Calculations on Ta on Sn's site next to a vacancy of O in rutile SnO2 (space group P42/mnm) with PBE0 yield a (+3/+1) charge transition level above the VBM of 2.65 eV.